## ScTe3 (Cmcm), (110) surface plane
r²SCAN+rVV10 results
remark: perhaps lowered by a distortion
specific surface energy: 0.23 J/m^2

## BaSn3S4 (R3), (3-1-21) surface plane
r²SCAN+rVV10 results
specific surface energy: 0.43 J/m^2